DFT results

BLYP run on Ti2CrIr [P4/mmm], neutral Ti-on-Ir antisite, 32-atom cell (remark: doubtful: the average over energy may be far from the value at the Fermi level itself, and can even change the other way) finished: density of states within about 0.4 eV of the Fermi energy = 0.999 states/eV per atom
r²SCAN run on CaPd2Zn2 [I4/mmm] finished: a = 4.142 Å, c = 21.56 Å, ρ_calc = 6.890 g/cm3, average distance from each atom to its closest neighbor = 2.636 Å, separation of the closest pair of atoms = 2.490 Å
GGA-PBEsol run on Zr2Mo3Ge4 (100) [P2_1/c], 12.8 Å thick layer finished: work function φ = 4.51 eV
HSE run on AcRhH6 [R-3m], Rh-site Ni (Ni(Rh)), substituted fraction x = 1/4 finished: computed widest DOS gap near the Fermi level EF = 2.328 eV, computed energy gap between occupied and unoccupied states = 0.000 eV
r²SCAN run on NbMo3S4Se4, Mo-site Fe (Fe(Mo)) (next to 2 S and 4 Se) in a sheet, with 16.7% iron finished: thickness excluding van der Waals radii = 3.388 Å, ⟨dNN⟩ (dopant site, 6-fold coordination) = 2.373 Å, areal strain based on area per atom = -2.155 %
GGA-PBEsol run on MnAu2 [Pnma] finished: density of states within about 0.4 eV of the Fermi energy = 0.543 states/eV per atom, highest spin moment of any atom = 3.939 Bohr magnetons; vs measured: MnAu2 (tetragonal, I4/mmm): ordered moment 3.04 μB (for Mn, 290 K)
optB88-vdW run on ScAgGa [P-6m2], Pd substituting for Ag, 8.33% Pd finished: density of states within about 0.4 eV of the Fermi energy = 0.633 states/eV per atom
HSE run on Ba3LaSn2O9 [P-3m1] finished: density of states within about 0.4 eV of the Fermi energy = 0.621 states/eV per atom
PET-OMat-S (machine-learned potential) run on Ta3In [P4/mmm] finished: V/N = 19.0 Å³ per atom
MS-B86bl run on Y2PtTe, (11-20)-oriented slab, ~12 Å thick, indexed on the ordered crystal's axes (remark: doubtful: the average over energy may be far from the value at the Fermi level itself, and can even change the other way) finished: density of states within about 0.2 eV of the Fermi energy = 0.375 states/eV per atom
GGA-PBEsol run on SrZn2Sn2 (010) [P2_1/m], 4.5 Å thick layer finished: work function φ = 3.68 eV
PBEsol+DMFT run on TiMn2Ge [Fm-3m], Ti-site Ta (Ta(Ti)), substituted fraction x = 1/8 finished: largest lasting magnetic moment of any d shell in the paramagnetic regime = 1.401 Bohr magnetons, highest instantaneous on-site magnetic moment of the d electrons = 2.401 Bohr magnetons
rev-vdW-DF2 run on TaPt9Cu2 [P4/mmm] finished: density of states within about 0.4 eV of the Fermi energy = 0.878 states/eV per atom
r²SCAN run on BaRu2As2, (101)-oriented slab, thickness ≈ 8 Å, indices referred to the ordered cell, P substituted for the outermost As finished: work function φ = 3.97 eV
HSE run on La2CoRhO6 (11-20) [R-3], 11.2 Å thick layer finished: computed band gap = 1.64 eV
r²SCAN run on In2Al2AsSb3 [P3m1], neutral Al vacancy (next to 1 As and 3 Sb), 32-atom cell (remark: doubtful) finished: M_tot per cell = 0.937 Bohr magnetons
MACE-MPA-0 (machine-learned potential) run on PdCoSb4 [P21/c] finished: Debye temperature (elastic) = 245.6 K
r²SCAN+rVV10 run on In3Se4 [R-3m], In-site Mo (Mo(In)) (6-fold site), substituted fraction x = 1/12 finished: a = 4.001 Å, c = 38.10 Å, ⟨dNN⟩ (dopant site, 6-fold coordination) = 2.651 Å, change in average atomic volume = -0.121 %
r²SCAN run on YScN2 (010) [C2/m], 14.9 Å thick layer finished: valence band maximum below the vacuum level = 3.04 eV
HSE run on rock-salt ZnO [Fm-3m], V substituting for Zn, 12.5% V finished: M_tot per cell = 3 Bohr magnetons, highest spin moment of any atom = 2.442 Bohr magnetons
GGA-PBEsol run on WRuB4 [P-6m2], W-site vanadium, substituted fraction x = 1/4 finished: substitutional energy = 0.03 eV
GGA-PBEsol run on CuAlSSe (010) [Cc], 7.6 Å thick layer finished: electron affinity χ = 3.95 eV
MACE-MPA-0 (machine-learned potential) run on ScHfTaO6 [P42nm] finished: K0 = 201 GPa
r²SCAN+rVV10 run on VSnPt2Se8 [C2/m], 2D sheet, layer count 1 finished: computed band gap = 0.00 eV
r²SCAN+SOC run on PtIn4Ga [P4/mmm] finished: computed band gap = 0.00 eV
HISS run on K3NbO2S2 (110) [Fmm2], 10.3 Å thick layer finished: electron affinity χ = 2.29 eV
r²SCAN+rVV10 run on PtGaSi (100) [P4/nmm], 10.3 Å thick layer (remark: doubtful) finished: density of states within about 0.2 eV of the Fermi energy = 0.394 states/eV per atom
SevenNet-0 (machine-learned potential) run on Ga2V2O7 (110) [C2/m], 9.7 Å thick layer finished: γ_surf = 0.28 J/m²
HSE run on CaAg2SiS4 [I222] finished: computed band gap = 1.45 eV
HSE run on Ir3RhAl6 [P3m1], neutral Al vacancy defect (Vac(Al)) (site 5 of 6), 30-atom host supercell finished: density of states within about 0.4 eV of the Fermi energy = 0.409 states/eV per atom
TM run on A15 Mo3Al [Pm-3n], Mo-site Co (Co(Mo)), with 16.7% cobalt finished: density of states within about 0.4 eV of the Fermi energy = 0.669 states/eV per atom, spin polarization near EF = 2.07 %, M_tot per cell = 1.165 Bohr magnetons, highest spin moment of any atom = 1.017 Bohr magnetons
HSE run on kesterite-type Cu2ZnSnSe4, Cu-site Nb (Nb(Cu)) (site 1 of 2), substituted fraction x = 1/10 (remark: doubtful: it includes the strain energy of another functional's geometry) finished: substitutional energy = 1.94 eV